DFT results

| crystal | space group | system | functional | remark | isotropic ¹⁴N hfcc [MHz] | ¹⁴N anisotropic hyperfine constant b (A∥ = a + 2b) [MHz] |
|---|---|---|---|---|---|---|
| BN (boron nitride) | F-43m | Si-H pair (Si(B)–H(i)), charge +1, spin 1/2, about C3v symmetry, nucleus: N with 3 B at 1.56 to 1.59 Å and 1 Si at 1.70 Å, 1.97 Å from the atom with the most spin, mean of 3 alike | r²SCAN on HSE06 geometries | this charge is never the stable one; in a test radical the isotropic part was over 25% off the all-electron value | 16.0 | 3.53 |